Computed values

isolated slab of 14 cation layers cleaved from bulk α-Ga2O3 (corundum, R-3c) along the (01-12) plane, clean slab, indexed to a 5.0 × 5.0 × 13.4 Å bulk cell; r²SCAN+rVV10 (remark: not checked against measurements); surface stress along the cell's 4.99 Å edge (positive if tensile): -0.26 N/m; surface stress perpendicular to the cell's 4.99 Å edge (positive if tensile): 1.52 N/m; magnitude of the shear surface stress along the cell's 4.99 Å edge: 0.01 N/m